Crystal  Symmetry  System  Method  Calculated bandgap energy [eV]
K2HfF6  C2/c  +1% biaxial strain in the (001) plane  HSE06@PBE  9.17